DFT results

According to rev-vdW-DF2, CHNC(CH₃)NC* dissociation to CNC(CH₃)NC* + H* on the CoSi(100) surface exposing both Co and Si (remark: this method missed its lab check) has an intrinsic activation energy of the surface step, from the adsorbed reactant of 0.77 eV. At the hybrid DFT (HSE06) level, a-Al<sub>2</sub>O<sub>3</sub>/a-In<sub>3</sub>GaZn<sub>2</sub>O<sub>8</sub> interface with a nearby oxygen vacancy (1.4 Å into the amorphous Al2O3 from interface 2, total charge +1, reaction: H in the O vacancy → the vacancy + H on a nearby anion) (remark: one path at one site in one model; not checked against measurements) shows a forward reaction barrier of 1.98 eV. According to scalar-relativistic r2SCAN, a free pair of neutral bromine and ruthenium atoms (most stable electronic state found within the spin-unrestricted approach) has an expectation value of S² at a separation of 0.7 Å of 0.76, an expectation value of S² at a separation of 0.8 Å of 0.76, an expectation value of S² at a separation of 0.9 Å of 0.75, an expectation value of S² at a separation of 1 Å of 3.76, an expectation value of S² at a separation of 1.1 Å of 3.76 and an expectation value of S² at a separation of 1.2 Å of 3.76. According to a mean-field microkinetic model on rev-vdW-DF2 (worse than guessing on published processes), thermal ALD of TiSi2 on Si-terminated C49-TiSi2(021) (axes a < c < b) from TiBr4, then SiH3Cl (doses: 10 Pa for 2 s then 100 Pa for 10 s, with 5 s purges) (remark: this model missed its lab check; some by-products' volatility is assumed; saturation is unsure, as dense layers rebuild the surface; no growth of TiSi2; that may be false, as this functional puts deposition too far uphill; not yet steady) has a net per-cycle Si growth at 100 °C of 0.00 atoms/nm² and a net per-cycle Ti growth at 100 °C of 0.00 atoms/nm². According to PBE0-D3(BJ)//ωB97X-D3(BJ), the gas-phase dissociative ionization e⁻ + SiHF2I → SiHF2 + I⁺ + 2 e⁻ (remark: not checked against measurements) has an E<sub>th</sub> (thermochemical, 0 K) of 13.67 eV. At the RPBE//rev-vdW-DF2 level, Pt3O4 in Pm-3n (remark: not checked against measurements; open d shells are described poorly without a U) shows a harmonic-phonon reaction enthalpy for formation from solid Pt and O<sub>2</sub> gas (298 K, 1 bar) of -0.280 eV atom⁻¹. According to transition-state theory on r2SCAN+rVV10, Mo(CO)6 adsorbed on a full inhibitor layer of C6H6 (bound by C6H6 → C6H5* + ½ H2; 2.6 per nm²) on bare Mo(110) (1.54 nm² cell, gas at 10 Pa) (remark: not checked against measurements; it binds more strongly between the inhibitors; with estimated vibrations) has a base-10 logarithm of the equilibrium fractional coverage of the intact adsorbate at 250 °C, without reactions of -7.9. At the DFT (r2SCAN) level, the F-S pair (F<sub>O</sub>–S<sub>O</sub>) in wurtzite zinc monoxide in P6<sub>3</sub>mc (q = +1) shows a QTAIM charge of a single Zn atom 1.5 Å away from the defect centre of 1.20 e, a QTAIM charge of a single Zn atom 2.4 Å away from the defect centre of 1.20 e, a QTAIM charge of a single Zn atom 2.6 Å away from the defect centre of 1.29 e, a QTAIM charge of a single Zn atom 2.7 Å away from the defect centre of 1.29 e, a q<sub>Bader</sub>(Zn) averaged over 2 atoms 3.4 Å from the defect center of 1.19 e and a q<sub>Bader</sub>(O) averaged over 2 atoms 3.6 Å from the defect center of -1.27 e. According to optB88-vdW on rev-vdW-DF2 geometries, an ordered monolayer of the silanetriol C12H12O3Si (O-H* + R-Si(OH)3 → O-Si(OH)2R* + H2O, R = biphenyl-4-yl) on hydroxyl-covered (0001) plane of α-phase Al<sub>2</sub>O<sub>3</sub> with 15.3 × 10¹⁴ bridging OH groups per cm² (5.11 molecules per square nanometre, with 2 in the computational cell) (remark: this kind of calculation missed its lab check; such changes were mostly too negative; the silanes aren't cross-linked) has a change in work function after coating, taken as the vacuum-level step with band bending neglected of 1.02 eV. At the hybrid DFT (HSE06) level, F on O's site in amorphous In-Ga-Zn oxide (In:Ga:Zn = 2:1:2) (at an O site originally bonded to Ga at 1.82 Å, In at 2.17 Å, In at 2.27 Å, In at 2.31 Å) (remark: a learned potential made the glass; not checked against measurements; one site in one model) shows an incorporation energy of ½F<sub>2</sub> into the O vacancy (initial charge 0, final charge +1, Fermi energy at the CBM, negative if exothermic) of -4.31 eV and an incorporation energy of ½F<sub>2</sub> into the O vacancy (initial charge +2, final charge +1, Fermi energy at the CBM, negative if exothermic) of -4.32 eV. According to rev-vdW-DF2 on r2SCAN+rVV10 geometries, the reaction Hf-O + HF → Hf-F + H-O of one molecule with one Hf-O bond in HfAl<sub>2</sub>O<sub>5</sub> with an amorphous structure (lowest value found among bonds of this type) (remark: the same calculation in r2SCAN+rVV10 missed its lab check on reaction energies; a learned potential made the glass; the search is unsure in glasses with a metal; the attacked bond doesn't fully break) has a reaction energy ΔE referenced to the isolated molecule and the bare glass, negative if favorable of -1.03 eV. According to ωB97X-D3(BJ), gaseous InCl2(OtBu)⁺ (doublet, cation of: (tert-butoxo)dichloroindium) (remark: the ion is at best metastable) has a centre-to-ligand In–Cl distance of 2.237 Å, a d(In–O) of 2.157 Å, an angle Cl-In-Cl of 148 deg, a smallest Cl–In–O valence angle of 105 deg and a θ<sub>max</sub>(Cl–In–O) of 107 deg. According to r2SCAN+rVV10, an inhibitor layer of 3-hexyne (bound by hexyne + H* → C6H11*) on Si(100)-(2×1) with H-Si-Si-H surface dimers (one H per dimer atom) (1.18 nm² slab cell, inhibitor loading 0.8 molecules/nm²) (remark: this layer may not form) has an E<sub>HOMO</sub> − E<sub>vac</sub> of the slab of -4.87 eV and a lowest unoccupied state of the slab, referenced to vacuum of -3.19 eV. According to scalar-relativistic r2SCAN, an isolated pair of neutral Al and Hf atoms (lowest electronic state found, relative to the separate atoms) (remark: not checked against measurements; lacks spin-orbit coupling, which matters here) has a V(r = 1.5 Å) of 13.76 eV, a V(r = 1.6 Å) of 9.003 eV, a V(r = 1.8 Å) of 3.474 eV, a V(r = 2 Å) of 0.817 eV, a V(r = 2.2 Å) of -0.766 eV and a V(r = 2.4 Å) of -1.624 eV. At the LAK on r2SCAN geometries level, an In atom (bonded to 5 O and 1 H; to 6 O without the defect; 1.92 Å from the defect) at an O vacancy holding one H (charge -1; as H on metal; the missing O was bonded to 1 In, 2 Ga and 1 Zn; nearest metals Ga at 1.7 Å, Ga at 1.7 Å, Zn at 1.9 Å, In at 2.6 Å and Ga at 3.2 Å) in a-InGaZnO (In:Ga:Zn = 1:3:6) (remark: such values missed their lab check, which had only other elements; a learned potential made the glass; metals trap two of the electrons, and in HSE06 such forms are almost never as stable as charge +1) shows a C_Q(¹¹⁵In) of -233 MHz. At the r2SCAN+rVV10 level, the polar Pca2₁ phase of Hf<sub>0.5</sub>Zr<sub>0.5</sub>O<sub>2</sub> with 6.25 cat.% Gd and F on 3.12% of anion sites (fully relaxed at zero stress, one Hf<sub>15</sub>Zr<sub>15</sub>Gd<sub>2</sub>O<sub>62</sub>F<sub>2</sub> special quasirandom structure, uniform switching path that exchanges the polar and spacer layers) shows a mean anion travel with respect to the cation sublattice of 0.563 Å and a path-averaged effective charge of an anion of -1.92 e. According to DFT (r2SCAN), an O atom (bonded to 2 Ga and 1 Zn; 2.19 Å from the defect) at an O vacancy holding one H (charge -1; as H on metal; the missing O was bonded to 2 Ga and 2 Zn; nearest metals Ga at 1.1 Å, Ga at 1.7 Å, Zn at 2.5 Å, Ga at 3.2 Å and Zn at 3.4 Å) in amorphous Ga-Zn oxide (Ga:Zn = 2:1) (remark: such values missed their lab check; a learned potential made the glass; metals trap two of the electrons, and in HSE06 such forms are almost never as stable as charge +1; includes a lasting rearrangement of the glass) has a ¹⁷O quadrupole coupling constant (C_Q) of 4.96 MHz and an EFG asymmetry parameter η of 0.28. At the r2SCAN+rVV10 level, the band of the Ru-N stretch of NH bonded to C and Ru (one mode per cell) at the reacting site after the step aniline → NHPh* + H* (aniline dissociates at a bond to H) on uncovered (0001) face of ruthenium (simulation cell of 1.0 nm²) (remark: such values missed their lab check in r2SCAN+rVV10; the product may have lower forms) shows a harmonic frequency of 349 cm-1 and a ν̃_harm with H replaced by ²H of 347 cm-1. According to transition-state theory on ωB97M-V//r2SCAN+rVV10, dichlorobis(cyclopentadienyl)hafnium adsorbed on a full inhibitor layer of acetic acid (bound by AcOH + OH* → C2H3O2* + H2O; 6.7 per nm²) on amorphous HfO2 with 6.7 OH per nm² (1.19 nm² cell, gas at 10 Pa) (remark: not checked against measurements; one patch of a glass that a learned potential made; with estimated vibrations) has a base-10 logarithm of the equilibrium fractional coverage of the intact adsorbate at 250 °C, without reactions of -4.4. At the rev-vdW-DF2//r2SCAN+rVV10 level, SiF<sub>4</sub>/Si<sub>0.5</sub>Ge<sub>0.5</sub>(100)-p(2×2), bare surface, buckled dimers (coverage 0.82 per nm², reacted: split into SiF3 (on Ge) and F (on Si), 1 Si-F bond opened) (remark: the same calculation in r2SCAN+rVV10 missed its lab check; one random arrangement of the alloy; other products may be lower) shows a ΔE<sub>ads</sub>, reactive, from the gas phase (exothermic < 0) of -1.24 eV. According to DFT (r2SCAN), wurtzite Al<sub>0.83</sub>Sc<sub>0.17</sub>N with 16.7% In on the cation sublattice (no applied stress, one SQS realization with cell contents Al<sub>32</sub>Sc<sub>8</sub>In<sub>8</sub>N<sub>48</sub>, uniformly poled (one domain)) (remark: not checked against measurements) has a C<sub>11</sub> of 314 GPa, a C<sub>12</sub> of 135 GPa, a C<sub>13</sub> of 117 GPa, a C<sub>33</sub> of 282 GPa and a C<sub>44</sub> of 92 GPa. According to DFT (LDA), tetragonal (P42/nmc) HfO2 with Sr on 3.12% of the cation sites and compensating vacancies on 1.56% of the O sites (clamped to the polar phase's (001) plane at -2% biaxial strain, in its own lowest orientation, one quasi-random Hf31SrO63 cell) (remark: the same calculation in r2SCAN+rVV10 missed its lab check; the tetragonal cell is distorted, and is tetragonal only on average; linear only in small fields) has a mean static dielectric constant at fixed strain of 32.3, an ε<sub>⊥</sub> at constant strain (4-fold axis in-plane) of 41.7, a smallest principal component of the clamped static dielectric tensor of 20.7, an intermediate principal static κ at fixed strain of 32.9 and a largest principal static dielectric constant at fixed strain of 43.1. According to PBE0-D3(BJ)//ωB97X-D3(BJ), dissociative ionization of gaseous Co(SiCl<sub>3</sub>) by electron impact yielding Co⁺ + SiCl<sub>3</sub> + 2 e⁻ (remark: not checked against measurements) has an E<sub>th</sub> (thermochemical, 0 K) of 10.21 eV. At the PBE0-D3(BJ)//ωB97X-D3(BJ) level, gaseous Ta(NtBu)⁻ (triplet, anion of: (tert-butylimido)tantalum) (remark: the singlet is spin-contaminated, so the true gap is probably about twice this) shows a singlet energy relative to the triplet (without ZPE) of 0.33 eV. According to ωB97M-V/SMD//B3LYP-D4, the aqueous cleavage of the Si-Si bond of Si(OSiH3)3-SiH3 (a cluster model of silicon under its native oxide) by HF (3 further explicit waters, etchant at 1 mol/L, associative path) (remark: this method missed its lab check; the change with temperature is unreliable) has a ΔG‡ at 80 °C (maximum rise in G from the reactants or any prior minimum) of 110.8 kJ/mol and a log10 of the pseudo-first-order Eyring rate constant per bond in s⁻¹ at 80 °C and 1 mol/L etchant of -3.5. At the DFT (r2SCAN) level, carbon in Fd-3m (isotropic in-plane tensile strain, (100) orientation, out-of-plane lattice spacing optimized) shows a C–C distance for the most elongated neighbor pair under 0% biaxial strain of 1.541 Å, a C–C distance for the most elongated neighbor pair under 0.8% biaxial strain of 1.548 Å, a C–C distance for the most elongated neighbor pair under 2% biaxial strain of 1.559 Å, a C–C distance for the most elongated neighbor pair under 4% biaxial strain of 1.578 Å, a C–C distance for the most elongated neighbor pair under 6% biaxial strain of 1.597 Å and a C–C distance for the most elongated neighbor pair under 8% biaxial strain of 1.616 Å. At the DFT (r2SCAN) level, an In atom (bonded to 6 O; 3.89 Å from the defect) at an O vacancy holding one H (charge +1; as H on metal; the missing O was bonded to 2 In, 1 Ga and 1 Zn; nearest metals In at 2.0 Å, In at 2.2 Å, Zn at 2.5 Å, Ga at 2.8 Å and Zn at 3.6 Å) in amorphous In-Ga-Zn oxide (In:Ga:Zn = 5:1:3) (remark: not checked against measurements; a learned potential made the glass; the structure isn't a minimum in HSE06; without the cell's charged background, about 0.2 eV higher per unit of positive charge; with the core hole its sign may differ) shows an In 1s binding energy shift in the initial-state approximation, relative to the In mean in the pristine film of -0.24 eV and an initial-state chemical shift of the In 1s XPS binding energy from the same atom's defect-free value of 0.02 eV. At the r2SCAN+rVV10 level, the W/o-Hf<sub>0.5</sub>Zr<sub>0.5</sub>O<sub>2</sub>/W stack in short circuit ((001)-oriented Pca2_1 film, (110)-oriented metal) (8 cation planes thick, ordered alloy, bcc W strained to fit the film, abrupt single-domain model, polarization counted from cubic fluorite, with 1/6 O added for each outermost cation at its top interface, polarized away from the top interface, at the interface that the polarization points away from) (remark: not checked against measurements) shows an areal density of contacts between zirconium in the film and tungsten in the electrode of 13.9 per nm², a shortest distance from a film zirconium atom to an electrode tungsten atom of 2.94 Å and a mean contact distance d(Zr_film–W_electrode) of 3.53 Å. According to DFT (r2SCAN), wurtzite AlN with Er on 41.7% of the cation sites (stress-free, one quasi-random Al28Er20N48 cell, lowest unconstrained path found for polarization reversal in 48 formula units) (remark: not checked against measurements) has a polarisation switching barrier of 39.9 meV per formula unit. At the PBEsol ΔSCF on r2SCAN+rVV10 geometries level, a Cl atom (bonded to Ir of the surface) of reacted SiH2Cl2 (split into ClHSi (on Ir and O), OH (with O from the slab, with no bond to the surface) and Cl (on Ir)) on Ir(111)-(2×2)-O (θ = 1/4, fcc sites) (adsorption density 0.98 nm⁻²) (remark: not checked against measurements; other products may be lower) shows a ΔBE(Cl 2p3/2) vs. Cl bonded to Si in SiH<sub>2</sub>Cl<sub>2</sub>(g) (adsorbate-free surface work function Φ added) of -3.38 eV. According to transition-state theory on r2SCAN+rVV10, the reaction O-H* + MoCl5 → O-MoCl4* + HCl at a full inhibitor layer of acetic acid (bound by AcOH + OH* → C2H3O2* + H2O; 3.4 per nm²) on amorphous SiO<sub>2</sub> with 4.1 OH/nm² (in-plane cell area 1.45 nm², pressure of the gas 10 Pa) (remark: not checked against measurements; one patch of a glass that a learned potential made; the slab has a lower form; with estimated vibrations) has a log10 of the pre-exponential factor for the reaction from the adsorbed state in s⁻¹ at 400 °C of 13.2 and a log10 of the first-order rate constant for reaction of the adsorbed species, in s⁻¹, at 400 °C of -5.6. According to hybrid DFT (HSE06), SnAu<sub>5</sub> in R32 (structure optimized with r2SCAN) has a ρ₀λ product along a (constant mean free path approximation) of 11.3 ×10⁻¹⁶ Ω m², a c-axis ρ₀λ figure of merit in the constant-mean-free-path approximation of 15.5 ×10⁻¹⁶ Ω m² and a resistivity scaling figure of merit ρλ (constant-λ approximation, from orientation-averaged σ) of 12.4 ×10⁻¹⁶ Ω m².